* Hf4RuOs3 (I4/mmm): r2SCAN meta-GGA mean atomic volume 17.0 A^3/atom
* RaCl$_{2}$ (No. 225): DFT (PBE) E$_{form}$ -2.57 eV atom⁻¹
* Bi$_{6}$Mn$_{5}$Lu (No. 148): r2SCAN meta-GGA E$_{form}$ -0.13 eV atom⁻¹
* RbSn2F5 (P21/m): r²SCAN+rVV10 net magnetization 0.00 μB per atom
* Bi2Sn5I10 (P-3m1): r²SCAN+rVV10 mean atomic volume 40.3 A^3/atom
* Cs2PbSn (C2): r2SCAN meta-GGA mass per unit volume 4.62 g/cm³, cohesive energy 2.21 eV atom⁻¹
* PdNaCs$_{2}$Cl$_{6}$ (No. 139): r²SCAN+rVV10 net magnetization 0.00 μB per atom
* BaCd(CO3)F2 (P63/m): r2SCAN meta-GGA E$_{form}$ -2.49 eV atom⁻¹
* Hg$_{2}$NI (No. 194): r2SCAN meta-GGA net magnetization 0.00 μB per atom
* Be$_{2}$KH$_{5}$ (No. 5): r2SCAN meta-GGA computed band gap 5.10 eV
* Au$_{2}$Mo (No. 71): r2SCAN meta-GGA mean atomic volume 17.0 A^3/atom
* B$_{2}$O$_{3}$ (No. 145): DD-r²SCANH difference between the lowest direct and fundamental band gaps (E$_{dir}$ − E$_{g}$) in DD-r2SCANH 0.00 eV
* Zr3FeSb5 (P63/mcm): r2SCAN meta-GGA maximum atomic magnetic moment μ$_{max}$ 3.10 μB, J$_{s}$ 0.00 T, magnitude of the spin polarisation P at the Fermi energy 0.0 %
* Gd2Cu7 (Cmcm): DFT (PBE) mean atomic volume 15.7 A^3/atom
* Cs$_{2}$Te$_{5}$ (No. 63): r²SCAN+rVV10 mass per unit volume 5.14 g/cm³, cohesive energy 2.70 eV atom⁻¹
* strontium cadmium oxide SrCdO2 (R-3m): r2SCAN meta-GGA E$_{form}$ -2.10 eV atom⁻¹
* GdB$_{9}$ (No. 221): r2SCAN meta-GGA mean atomic volume 9.2 A^3/atom
* CuMnGe (No. 160): r2SCAN meta-GGA mean atomic volume 16.0 A^3/atom
* SrLi$_{2}$Sb$_{2}$ (No. 129): r²SCAN+rVV10 net magnetization 0.00 μB per atom
* PdMnF$_{4}$ (No. 65), start: HSE06: G₀W₀@HSE06 G₀W₀(HSE06) fundamental gap 4.04 eV, minimum spin-conserving direct band gap (HSE06+G0W0) 4.14 eV, CBM exchange splitting (G0W0, HSE06 starting point) 1.60 eV, valence band edge spin splitting (HSE06+G0W0) 1.16 eV
* YGdSeS (No. 160): r2SCAN meta-GGA mass per unit volume 6.47 g/cm³, E$_{compound}$ − E$_{competing}$ phases -6 meV per atom, cohesive energy 5.56 eV atom⁻¹, density of states at the Fermi energy 0.35 per eV per atom
* WMo3Se4I4 (R3m), start: r²SCAN: G₀W₀@r²SCAN G0W0-corrected r2SCAN minimum direct band gap 1.69 eV, energy of the minimum direct gap above E$_{g}$ in r²SCAN-based G₀W₀ 0.00 eV
* Fe$_{2}$CuSr$_{3}$O$_{8}$ (No. 123): r2SCAN meta-GGA net magnetization 0.00 μB per atom
* TaWC (P3m1): r2SCAN meta-GGA mass per unit volume 15.93 g/cm³, E$_{compound}$ − E$_{competing}$ phases 97 meV per atom, cohesive energy 8.21 eV atom⁻¹, density of states at the Fermi energy 0.32 per eV per atom
* Fe$_{2}$MnO$_{4}$ (No. 74): r²SCAN+U maximum atomic magnetic moment μ$_{max}$ 4.24 μB, J$_{s}$ 2.21 T [experiment: Fe2MnO4 (spinel, Fd-3m): ordered moment 4.6 μB (for Mn, 4.2 K, tetrahedral A-site average, about 81% Mn, rest Fe, neutron diffraction), saturation magnetisation 0.503 T (293 K)]
* VPa$_{2}$O$_{6}$ (No. 15): r²SCAN+rVV10 mass per unit volume 9.12 g/cm³, E$_{compound}$ − E$_{competing}$ phases -15 meV per atom, cohesive energy 7.56 eV atom⁻¹
* YCsBr$_{3}$ (No. 194): r²SCAN+rVV10 mass per unit volume 4.31 g/cm³, E$_{compound}$ − E$_{competing}$ phases 99 meV per atom, cohesive energy 3.84 eV atom⁻¹
* NaPbBiTe3 (Cm): r2SCAN meta-GGA net magnetization 0.00 μB per atom
* TiBa$_{2}$O$_{4}$ (No. 139): HSE06 hybrid DFT computed smallest direct gap 3.47 eV
* TiVF6 (R-3): r²SCANh mean atomic volume 13.9 A^3/atom
* CaMgRhH5 (Imm2): HSE06 hybrid DFT computed smallest direct gap 1.92 eV
* Cu$_{2}$TeS$_{3}$ (No. 8), compare: mixture: DFT (PBEsol) PBEsol band gap 0.36 eV